CuCNSe in P63mc by M08-HX → theoretical band gap 5.11 eV